{"formula": "Sc2AlN3", "sg": "C2/m", "case": "ordered C2/m structure with 44% unlike-atom pairs", "xc": "RPBE", "computed E_gap [eV]": 0.42}
{"formula": "Fe2CoCu", "sg": "Pmmm", "xc": "BLYP", "DOS near EF (about ±0.4 eV) [states/eV per atom]": 0.980, "spin polarisation of the electronic states near the Fermi level [%]": -31.07, "largest local magnetic moment (spin contribution) [μB]": 2.493}